Task: estimate the PBEsol result for Cs2TiPCl [No. 187].
Answer: heat of formation -0.78 eV atom⁻¹